LDA gives a neutral Mo vacancy in TiMoSe2Te2 (space group P-6m2) (24-atom cell, from the pure elements) an energy of formation of 5.10 eV. r²SCAN gives neutral Te_S in Zn2STe (space group P3m1) (vs. pure elements, 36 atoms/cell) (remark: doubtful: it includes the strain energy of another functional's geometry) an energy of formation of 0.76 eV.